DFT results

Task: estimate the HSE06 ΔSCF on r2SCAN geometries result for an In atom (with a share of the trapped electrons; neighbours O at 2.14, 2.15, 2.17, 2.18 and 2.27 Å; nearest metal In at 3.12 Å; 2.39 Å from the defect) at an O vacancy (charge 0; the missing O was bonded to 3 In; nearest metals In at 1.9 Å, In at 2.4 Å, In at 3.1 Å, In at 3.7 Å and In at 3.8 Å) in amorphous In2O3 (remark: not checked against measurements; a learned potential made the glass; the structure isn't a minimum in HSE06; it may ionize in a larger cell; includes a lasting rearrangement of the glass).
Answer: ΔBE(In 3d) relative to the In mean in the defect-free film -0.19 eV

Task: estimate the HSE06 ΔSCF on r2SCAN geometries result for an In atom (neighbours O at 2.09, 2.18, 2.24, 2.26 and 2.33 Å; H at 1.87 Å; nearest metal In at 3.06 Å; 1.87 Å from the defect) at an O vacancy holding two H (charge 0; as two H on metals; the missing O was bonded to 3 In; nearest metals In at 2.0 Å, In at 2.4 Å, In at 2.5 Å, In at 2.6 Å and In at 3.1 Å) in amorphous phase of In-Ga-Zn-O with 5:1:6 cation stoichiometry (remark: not checked against measurements; a learned potential made the glass; includes a lasting rearrangement of the glass).
Answer: ΔBE(In 3d) relative to the In mean in the defect-free film 0.06 eV

Task: estimate the LAK ΔSCF on r2SCAN geometries result for an In atom (neighbours O at 2.13, 2.13, 2.14 and 2.22 Å; H at 1.75 Å; nearest metal In at 3.31 Å; 1.75 Å from the defect) at interstitial H (charge -1; as H on metal; nearest metals In at 1.8 Å, Ga at 2.7 Å, In at 2.9 Å, Ga at 3.3 Å and Ga at 3.7 Å) in amorphous phase of In-Ga-Zn-O with 2:2:1 cation stoichiometry (remark: not checked against measurements; a learned potential made the glass; usually not the lowest form at this charge; includes a lasting rearrangement of the glass; without the cell's charged background, about 0.2 eV higher per unit of positive charge).
Answer: ΔBE(In 3d) relative to the In mean in the defect-free film -0.66 eV

Q: What does HSE06 ΔSCF on r2SCAN geometries give for an In atom (with a share of the trapped electrons; neighbours O at 2.10, 2.11, 2.12 and 2.51 Å; nearest metal Ga at 2.76 Å; 1.8 Å from the defect) at an O vacancy (charge 0; the missing O was bonded to 1 In, 1 Ga and 2 Zn; nearest metals Ga at 1.7 Å, In at 1.8 Å, Zn at 2.5 Å, Zn at 2.6 Å and Ga at 3.4 Å) in a-InGaZnO<sub>4</sub> model prepared by cooling at 270 K/ps (remark: not checked against measurements; a learned potential made the glass)?
A: The ΔBE(In 3d) relative to the In mean in the defect-free film is -0.42 eV.

Q: What does PBEsol ΔSCF on HSE06 geometries give for an In atom (bonded to 4 P at 2.53 Å; 2.1 Å into the In0.5Ga0.5P from the interface) in a stack of pseudomorphic In<sub>0.5</sub>Ga<sub>0.5</sub>P/GaAs(001) (remark: atoms' shifts narrowly missed their lab check; one small model of the interface; the alloy is an ordered stand-in)?
A: The E<sub>B</sub> − ⟨E<sub>B</sub>⟩ for In 3d (average taken inside the In<sub>0.5</sub>Ga<sub>0.5</sub>P) is -0.01 eV, the ΔE<sub>B</sub>(In 3d, initial state) relative to the In<sub>0.5</sub>Ga<sub>0.5</sub>P interior mean is 0.00 eV and the screening contribution to the In 3d binding energy shift relative to the average in the In<sub>0.5</sub>Ga<sub>0.5</sub>P interior is -0.01 eV.

Q: What does r2SCAN ΔSCF give for an In atom (neighbours O at 2.10, 2.10, 2.10, 2.13 and 2.22 Å; nearest metal Ga at 2.99 Å) in amorphous In-Ga-Zn oxide (In:Ga:Zn = 1:2:1) (defect-free, quenched sample 2) (remark: not checked against measurements; a learned potential made the glass)?
A: The ΔBE(In 3d) relative to the In mean in the defect-free film is 0.16 eV.

Q: What does r2SCAN ΔSCF give for an In atom (neighbours O at 2.08, 2.12, 2.14, 2.18, 2.38 and 2.49 Å; nearest metal Ga at 3.06 Å; 2.59 Å from the defect) at interstitial H (charge +1; as a hydroxyl; nearest metals Zn at 2.6 Å, In at 2.6 Å, In at 2.6 Å, Zn at 3.0 Å and Ga at 3.0 Å) in amorphous phase of In-Ga-Zn-O with 2:1:1 cation stoichiometry (remark: not checked against measurements; a learned potential made the glass; without the cell's charged background, about 0.2 eV higher per unit of positive charge)?
A: The ΔBE(In 3d) relative to the In mean in the defect-free film is -0.02 eV.

Task: estimate the HSE06 ΔSCF on r2SCAN geometries result for an In atom (with a share of the trapped electrons; neighbours O at 2.09, 2.20, 2.20 and 2.26 Å; nearest metal Zn at 2.61 Å; 4.48 Å from the defect) at interstitial H (charge -1; as a hydroxyl; nearest metals Zn at 2.4 Å, Zn at 2.4 Å, Zn at 2.6 Å, Ga at 2.7 Å and Ga at 2.8 Å) in amorphous In-Ga-Zn oxide (In:Ga:Zn = 1:3:6) (remark: not checked against measurements; a learned potential made the glass; metals trap two of the electrons, and in HSE06 such forms are almost never as stable as charge +1; includes a lasting rearrangement of the glass; without the cell's charged background, about 0.2 eV higher per unit of positive charge).
Answer: ΔBE(In 3d) relative to the In mean in the defect-free film -0.27 eV

Q: What does HSE06 ΔSCF on r2SCAN geometries give for an In atom (neighbours O at 2.06, 2.11, 2.14, 2.17 and 2.20 Å; nearest metal Zn at 2.99 Å; 2.36 Å from the defect) at an O vacancy (charge +2; the missing O was bonded to 3 In and 2 Zn; nearest metals Zn at 2.2 Å, In at 2.4 Å, In at 2.4 Å, Zn at 2.4 Å and In at 2.6 Å) in a-In-Zn-O (cation ratio In:Zn = 1:2) (remark: not checked against measurements; a learned potential made the glass; without the cell's charged background, about 0.2 eV higher per unit of positive charge)?
A: The ΔBE(In 3d) relative to the In mean in the defect-free film is 0.23 eV.

Q: What does HSE06 ΔSCF on r2SCAN geometries give for an In atom (neighbours O at 2.10, 2.12, 2.13, 2.14 and 2.18 Å; nearest metal Zn at 2.97 Å; 2.17 Å from the defect) at an O vacancy (charge +2; the missing O was bonded to 3 In; nearest metals In at 2.2 Å, In at 2.9 Å, In at 3.0 Å, Zn at 3.1 Å and Ga at 3.6 Å) in amorphous phase of In-Ga-Zn-O with 2:1:2 cation stoichiometry (remark: not checked against measurements; a learned potential made the glass; without the cell's charged background, about 0.2 eV higher per unit of positive charge)?
A: The ΔBE(In 3d) relative to the In mean in the defect-free film is 0.46 eV.

Q: What does LAK ΔSCF on r2SCAN geometries give for an In atom (with a share of the trapped electrons; neighbours O at 2.16, 2.18, 2.19 and 2.38 Å; nearest metal In at 2.86 Å; 2.07 Å from the defect) at an O vacancy holding one H (charge -1; as H on metal; the missing O was bonded to 1 In, 1 Ga and 2 Zn; nearest metals In at 1.7 Å, In at 2.1 Å, Zn at 2.2 Å, Ga at 2.7 Å and Zn at 3.2 Å) in amorphous In-Ga-Zn oxide (In:Ga:Zn = 1:1:2) (remark: not checked against measurements; a learned potential made the glass; metals trap two of the electrons, and in HSE06 such forms are almost never as stable as charge +1; includes a lasting rearrangement of the glass; without the cell's charged background, about 0.2 eV higher per unit of positive charge)?
A: The ΔBE(In 3d) relative to the In mean in the defect-free film is -0.36 eV.

Q: What does LAK ΔSCF on r2SCAN geometries give for an In atom (neighbours O at 2.17, 2.19, 2.23, 2.25 and 2.35 Å; H at 1.82 Å; nearest metal Zn at 3.08 Å; 1.82 Å from the defect) at an O vacancy holding two H (charge 0; as two H on metals; the missing O was bonded to 2 In and 1 Zn; nearest metals In at 2.1 Å, In at 2.1 Å, Zn at 2.2 Å, In at 3.2 Å and Zn at 3.2 Å) in amorphous phase of In-Ga-Zn-O with 5:1:3 cation stoichiometry (remark: not checked against measurements; a learned potential made the glass)?
A: The ΔBE(In 3d) relative to the In mean in the defect-free film is 0.06 eV.